Calculated properties

We ran a photovoltaic cell's simulation (drift-diffusion, with HSE06's gap and AMSET on r2SCAN's bands) on In$_3$ScS$_6$ (space group R3, no. 146) and found that its PCE under a 638 nm laser is 0.00 %.
When half-Heusler PtTiGe is calculated with a photovoltaic cell's simulation (drift-diffusion, with HSE06's gap and AMSET on r2SCAN's bands), the PCE under a 638 nm laser is 0.00 %.
When arsenic(III) selenide (space group C2/m, no. 12) is calculated with a photovoltaic cell's simulation (drift-diffusion, with HSE06's gap and AMSET on r2SCAN's bands), the PCE under a 638 nm laser is 25.2 %, the fill factor under 638 nm laser illumination is 77 %, the J$_{sc}$/P$_{in}$ (638 nm laser) is 514 mA/W and the V$_{oc}$ under 638 nm laser irradiation is 0.64 V.
When ScIn3Se6 (space group R3) is calculated with a photovoltaic cell's simulation (drift-diffusion, with HSE06's gap and AMSET on r2SCAN's bands), the PCE under a 638 nm laser is 29.8 %, the fill factor under 638 nm laser illumination is 78 %, the J$_{sc}$/P$_{in}$ (638 nm laser) is 510 mA/W and the V$_{oc}$ under 638 nm laser irradiation is 0.75 V.